Within rev-vdW-DF2, CH3C(CH)CH2 adsorbed on Ru(10-15) is found to have a shortest bond from adsorbate C to surface Ru of 2.06 Å, a shortest bond from adsorbate H to surface Ru of 1.99 Å, a longest C-C bond length within the adsorbate of 1.51 Å and a C-H bond length within the adsorbate of 1.15 Å.